First-principles data

Compound; Case; Functional; Remark; Relaxation of the metal-layer spacing d_7,8 compared with the bulk crystal (first layer on the positive side of the polarization) [%]
freestanding Hf0.5Zr0.5O2 membrane with (101) faces and 8 cation layers, derived from the polar oIII polymorph (Pca2_1); polar axis c, Hf and Zr in alternate planes, with 1 HF taken up on each face per 37 Å² cell; r2SCAN+rVV10; "not checked against measurements; it may have no barrier to the lower form; only metastable"; -7.3